Simulation summary

Q: What does r2SCAN give for Sn2Zn2YbBa (P-3m1)?
A: The 400–700 nm absorption cross section per volume of a sphere in water in the small-particle limit is 15 μm²/μm³ and the 700–1350 nm absorption cross section per volume of a sphere in water in the small-particle limit is 5.2 μm²/μm³.

Q: What does r2SCAN give for GaPdZr6 (Pm-3)?
A: The 400–700 nm absorption cross section per volume of a sphere in water in the small-particle limit is 16 μm²/μm³ and the 700–1350 nm absorption cross section per volume of a sphere in water in the small-particle limit is 3.1 μm²/μm³.

Task: estimate the r2SCAN result for AlNb (P2_1/m).
Answer: 400–700 nm absorption cross section per volume of a sphere in water in the small-particle limit 11 μm²/μm³ and 700–1350 nm absorption cross section per volume of a sphere in water in the small-particle limit 4.8 μm²/μm³

Q: What does r2SCAN give for Rh3BiO6 (Cmmm)?
A: The 400–700 nm absorption cross section per volume of a sphere in water in the small-particle limit is 14 μm²/μm³ and the 700–1350 nm absorption cross section per volume of a sphere in water in the small-particle limit is 11 μm²/μm³.